DFT results

Hf_Si in RhSi(011) (MnP type, Si termination, depth 2.6 Å), c > a > b cell setting / BEEF-vdW on rescaled rev-vdW-DF2 geometries (remark: the same calculation in rev-vdW-DF2 missed its lab check on pure metals) / Hf-for-Si substitution energy vs. solid hafnium and silicon: 0.21 eV
low-density amorphous InGaZnO₄ (4.75 g/cm³), O atom (bonded to 1 In and 3 Zn; 3.64 Å from the defect) at an O vacancy holding one H (charge -1; as H on metal; the missing O was bonded to 2 In, 1 Ga and 1 Zn; nearest metals Zn at 2.1 Å, Ga at 2.2 Å, In at 2.6 Å, Ga at 3.2 Å and In at 3.2 Å) / HSE06 on r²SCAN geometries (remark: such values missed their lab check; a learned potential made the glass; it may ionize in a larger cell; metals trap two of the electrons, and in HSE06 such forms are almost never as stable as charge +1; includes a lasting rearrangement of the glass) / nuclear quadrupole coupling constant C_Q of ¹⁷O: -1.59 MHz
gaseous OsCl4, name: osmium tetrachloride / binary-encounter-Bethe (BEB) theory on Hartree-Fock orbitals with an ωB97M-V threshold (remark: not checked against measurements; Hartree-Fock's electronic state may differ from DFT's; a ground state's spin is unsure) / rate coefficient for ionization by electron impact (Maxwell–Boltzmann distribution, k_BT_e = 2 eV): 2.9e-16 m³/s / rate coefficient for ionization by electron impact (Maxwell–Boltzmann distribution, k_BT_e = 3 eV): 2.7e-15 m³/s / rate coefficient for ionization by electron impact (Maxwell–Boltzmann distribution, k_BT_e = 5 eV): 2e-14 m³/s / rate coefficient for ionization by electron impact (Maxwell–Boltzmann distribution, k_BT_e = 10 eV): 1.1e-13 m³/s
Ge(001)-(2×1)-H surface, reaction Si2H6(g) + H* → SiH3* + SiH4(g) (exchange with a surface group; the two bonds swap partners) at a surface Ge atom, 2.56 nm² surface cell / r²SCAN+rVV10 (remark: not checked against measurements) / activation energy from the adsorbed state: 2.22 eV / ETS − E(separated reactants): 1.85 eV / reverse barrier from the adsorbed products: 2.45 eV / max(Ej − Ei) over all states i and later states j of the reaction path, including the desorbed state: 2.22 eV
hexagonal AlN [P6₃mc, hexagonal], recoiling N atom, wurtzite (B4), 4-fold coordinated by Al, 192-atom box at 0 K, initial momentum tilted about 3° from [0001] and 69° from the bond vector toward a neighbor, with the Al atom 3.1 Å ahead lying 0.2 Å off the recoil axis / r²SCAN molecular dynamics / highest kinetic energy reached by any atom except the primary knock-on atom after a recoil of 35.7 eV: 14.1 eV / highest kinetic energy reached by any atom except the primary knock-on atom after a recoil of 42.8 eV: 19.3 eV / highest kinetic energy reached by any atom except the primary knock-on atom after a recoil of 51.4 eV: 25.2 eV / highest kinetic energy reached by any atom except the primary knock-on atom after a recoil of 61.6 eV: 32.6 eV / highest kinetic energy reached by any atom except the primary knock-on atom after a recoil of 67.5 eV: 36.7 eV / highest kinetic energy reached by any atom except the primary knock-on atom after a recoil of 74 eV: 41.6 eV
isolated Bi adatom on Cu(111) / r²SCAN+rVV10 / distance to the closest Cu atom at the transition state for the easiest surface hop: 2.55 Å / elevation above the unadsorbed surface's outermost atom at the activated state of the easiest hop: 2.10 Å / Bader partial charge at the lowest-barrier hop's transition state: 0.14 e / magnitude of the adatom's Hirshfeld magnetic moment (spin only) at the easiest hop's transition state: 0.00 Bohr magnetons
the gas-phase dissociation TaMeCl2⁻ → TaMeCl + Cl⁻ / ωB97M-V//ωB97X-D3(BJ) (remark: not checked against measurements; a ground state's spin is unsure) / ΔE of dissociation at 0 K: 2.71 eV
a-Al₂O₃ (7.2 OH/nm²), reaction O-H* + Hf(NO3)4 → O-Hf(NO3)3* + HNO3, at a gas pressure of 10 Pa, in a 1.11 nm² simulation cell / transition-state theory on rev-vdW-DF2//r²SCAN+rVV10 (remark: this method missed its lab check on sticking probabilities; includes a surface proton's move; one patch of a glass that a learned potential made; other bonds change too; the slab has a lower form) / log10 of the site-normalised net rate (s⁻¹) at 150 °C, parallel reactions not considered: 1.4 / log10 of the site-normalised net rate (s⁻¹) at 250 °C, parallel reactions not considered: 3.5 / log10 of the site-normalised net rate (s⁻¹) at 350 °C, parallel reactions not considered: 3.7 / log10 of the site-normalised net rate (s⁻¹) at 450 °C, parallel reactions not considered: 3.1